Simulation summary

| Crystal | Symmetry | System | Theory | Result |
|---|---|---|---|---|
| orthorhombic GaGe2As | Pmm2 | - | hybrid DFT (HSE06) | calculated energy gap 0.8 eV |
| orthorhombic RuCl2F | Immm | - | r2SCAN+rVV10 | mean atomic volume 19 A^3/atom |
| trigonal Ta2NbB3S2 | P3m1 | spin-paired calculation | r2SCAN+rVV10 | mean atomic volume 13 A^3/atom |
| monoclinic Hf5Sn2Te2Se10 | Pm | - | r2SCAN+rVV10 | heat of formation -1.2 eV atom⁻¹ |
| tetragonal gadolinium cobalt nickel boride (GdCo2Ni2B4) | P4_2mc | - | DFT (r2SCAN) | bulk modulus K 222 GPa |
| CuFeOF3 | P21 | - | r2SCAN+rVV10 | heat of formation -2.0 eV atom⁻¹ |
| orthorhombic RaSiO2S | P2_12_12_1 | - | an optimally tuned hybrid with spin-orbit coupling | calculated energy gap 6.5 eV |
| rhombohedral lithium nickel gallium germanide (Li4Ni3GaGe2) | R3m | - | DFT (r2SCAN) | mean atomic volume 12 A^3/atom |
| orthorhombic potassium telluride (K2Te3) | Pnma | - | LAK | calculated difference between the direct and fundamental band gaps (LAK) 0.25 eV |
| MoF3 | P63/mcm | - | r2SCAN+U | net magnetic moment μ 0.0 μB/atom |
| Ba2IrO4 | I4/mmm | - | DFT (r2SCAN) | mean atomic volume 15 A^3/atom |
| Ra2N2(CN2) | C2/m | - | DFT (r2SCAN) | density ρ 5.83 g/cm³; energy relative to the most stable decomposition products 21 meV per atom; E_coh 4.93 eV atom⁻¹; electronic DOS g(EF) 0.20 per eV per atom |
| monoclinic niobium molybdenum chloride (NbMoCl6) | C2 | - | r2SCAN+U | net magnetic moment μ 0.1 μB/atom |
| tetragonal rubidium iron telluride (RbFeTe2) | I4/mcm | - | DFT (PBE) | density ρ 4.89 g/cm³; E_coh 3.00 eV atom⁻¹ |
| Sr4CoO5 | P21/m | - | r2SCAN+U | heat of formation -2.7 eV atom⁻¹ |
| Ti9O | P-1 | - | DFT (PBE) | heat of formation -0.6 eV atom⁻¹ |
| monoclinic lithium molybdenum fluoride (Li4Mo5F19) | C2/c | - | r2SCAN+U | density ρ 4.22 g/cm³; energy relative to the most stable decomposition products 15 meV per atom |
| orthorhombic potassium molybdenum bromide (KMo2Br7) | Fmm2 | - | r2SCAN+rVV10 | net magnetic moment μ 0.0 μB/atom |
| tetragonal cesium lithium tantalum sulfide (CsLi2TaS4) | I-42m | - | hybrid DFT (HSE06) | calculated energy gap 3.4 eV |
| trigonal PtC6BiTe | P3m1 | - | the learned potential PET-MAD, at its own relaxed structure and not DFT's | volume V after geometry optimisation with a machine-learned force field 16.24 A^3/atom; formation energy ΔEf with structures relaxed and evaluated by a machine-learned interatomic potential -0.082 eV atom⁻¹; MLIP energy above competing phases (MLIP-relaxed structures) 50 meV per atom |
| Li2Eu2BiSb | P21/m | - | DFT (r2SCAN) | heat of formation -1.0 eV atom⁻¹ |
| tetragonal thallium silver iron bromide (Tl2AgFeBr6) | I4/m | - | r2SCAN+rVV10 | net magnetic moment μ 0.0 μB/atom |
| Heusler ErCu2In | - | - | DFT (r2SCAN) | heat of formation -0.4 eV atom⁻¹ |
| rhombohedral AlRh(BO3)2 | R-3 | - | DD-r2SCANH with spin-orbit coupling | calculated energy gap 5.1 eV |